DFT results

At the r²SCAN level, TiSiC2 (R3m, rhombohedral) ((0001)-plane biaxial strain: -1%) shows an ε_⊥ (normal to the (0001) plane) of 0.489 %. At the r2SCAN+rVV10 level, TaWSe2Te2 (P3m1, trigonal) ((0001)-plane biaxial strain: -0.5%) shows an ε_⊥ (normal to the (0001) plane) of 0.178 %. At the HSE level, ordered Si0.5Sn0.5 (P-6m2, hexagonal) ((0001)-plane biaxial strain: +0.8%) shows an ε_⊥ (normal to the (0001) plane) of -0.240 %. At the r²SCAN level, Si2CGe (P3m1, trigonal) ((0001)-plane biaxial strain: +1.6%) shows an ε_⊥ (normal to the (0001) plane) of -0.480 %. According to r2SCAN+D3(BJ), HfSnPtSe6 (R3, rhombohedral) ((0001)-plane biaxial strain: +1.2%) has an ε_⊥ (normal to the (0001) plane) of -1.204 %. At the r2SCAN+D3(BJ) level, WSTe (R3m) (-1% biaxial strain in the (0001) plane) shows an ε_⊥ (normal to the (0001) plane) of 0.581 %. At the r²SCAN level, In2Ga3As4Sb (R3m, rhombohedral) ((0001)-plane biaxial strain: -1%) shows an ε_⊥ (normal to the (0001) plane) of 0.502 %. According to r²SCAN, AlB4N5 (R3m, rhombohedral) ((0001)-plane biaxial strain: +1%) has an ε_⊥ (normal to the (0001) plane) of -0.200 %. At the r²SCAN level, CaMg2Bi2 (P-3m1, trigonal) ((0001)-plane biaxial strain: +0.75%) shows an ε_⊥ (normal to the (0001) plane) of -0.440 %. According to r²SCAN, MgCd2O3 (P-3m1, trigonal) ((0001)-plane biaxial strain: +0.75%) has an ε_⊥ (normal to the (0001) plane) of -0.594 %. According to HSE, NaGeO6I (P312, trigonal) ((0001)-plane biaxial strain: -1%) has an ε_⊥ (normal to the (0001) plane) of 0.652 %. At the r2SCAN+rVV10 level, Cd3GeI8 (R-3m, rhombohedral) ((0001)-plane biaxial strain: +0.5%) shows an ε_⊥ (normal to the (0001) plane) of -0.369 %. According to r²SCAN, Ca2AuO2Br (R-3m) (-1.5% biaxial strain in the (0001) plane) has an ε_⊥ (normal to the (0001) plane) of 0.980 %. According to r²SCAN, Ba3SrTa2O9 (P-3m1, trigonal) ((0001)-plane biaxial strain: -1%) has an ε_⊥ (normal to the (0001) plane) of 1.281 %. According to HSE, K2CuIrH6 (P-3m1, trigonal) ((0001)-plane biaxial strain: +0.5%) has an ε_⊥ (normal to the (0001) plane) of 0.002 %. At the r2SCAN+rVV10 level, Sn2HfSiO6 (R3, rhombohedral) ((0001)-plane biaxial strain: -3%) (remark: doubtful) shows an ε_⊥ (normal to the (0001) plane) of 2.800 %. According to r²SCAN, Ba2BiNbO6 (R-3, rhombohedral) ((0001)-plane biaxial strain: +2%) has an ε_⊥ (normal to the (0001) plane) of -1.774 %. At the GGA-PBEsol level, CaZn2P2 (P-3m1, trigonal) ((0001)-plane biaxial strain: +3%) shows an ε_⊥ (normal to the (0001) plane) of -1.687 %. At the r²SCAN level, AlB6N4P3 (R3m, rhombohedral) ((0001)-plane biaxial strain: +3%) shows an ε_⊥ (normal to the (0001) plane) of -0.685 %. According to HSE, In3Ga4P6As (R3m, rhombohedral) ((0001)-plane biaxial strain: -1.5%) has an ε_⊥ (normal to the (0001) plane) of 0.751 %. At the r²SCAN level, Ge3Si2 (R-3m) (+3% biaxial strain in the (0001) plane) shows an ε_⊥ (normal to the (0001) plane) of -0.975 %. According to HSE06+D3, CaAgSeCl (R-3m, rhombohedral) ((0001)-plane biaxial strain: -1.5%) has an ε_⊥ (normal to the (0001) plane) of 2.089 %. At the GGA-PBEsol level, ordered Sn0.25Si0.25Ge0.5 (R3m, rhombohedral) ((0001)-plane biaxial strain: +3%) shows an ε_⊥ (normal to the (0001) plane) of -1.262 %. According to r2SCAN+D3(BJ), InGa3Te2Se2 (R3m, rhombohedral) ((0001)-plane biaxial strain: +1%) has an ε_⊥ (normal to the (0001) plane) of -0.699 %. At the r²SCAN level, AlBPSb (P3m1) (+1% biaxial strain in the (0001) plane) shows an ε_⊥ (normal to the (0001) plane) of -0.273 %. According to r2SCAN+D3(BJ), Pt4S2Se5Te (P3m1, trigonal) ((0001)-plane biaxial strain: +0.5%) has an ε_⊥ (normal to the (0001) plane) of -0.967 %. According to r²SCAN, Sn3Si4C3 (R3m, rhombohedral) ((0001)-plane biaxial strain: +2%) has an ε_⊥ (normal to the (0001) plane) of -0.784 %. According to r²SCAN, YGaH6 (R-3m, rhombohedral) ((0001)-plane biaxial strain: +1%) has an ε_⊥ (normal to the (0001) plane) of -0.430 %. According to r²SCAN, ordered ZnS0.5Se0.5 (R3m, rhombohedral) ((0001)-plane biaxial strain: -1%) has an ε_⊥ (normal to the (0001) plane) of 0.634 %. At the r²SCAN level, 10H-ZnS (P63mc) (-0.8% biaxial strain in the (0001) plane) shows an ε_⊥ (normal to the (0001) plane) of 0.496 %. At the r2SCAN+D3(BJ) level, ordered Hf0.5Zr0.5S2 (P-3m1, trigonal) ((0001)-plane biaxial strain: +2.25%) shows an ε_⊥ (normal to the (0001) plane) of -1.039 %. At the r²SCAN level, MgZn5S3Se3 (P3m1, trigonal) ((0001)-plane biaxial strain: +1.2%) shows an ε_⊥ (normal to the (0001) plane) of -0.742 %.